Computed values

## SbN in P2_13
r2SCAN+D4 results
calculated minimum direct band gap: 2.53 eV
calculated electronic band gap Eg with SOC included: 2.10 eV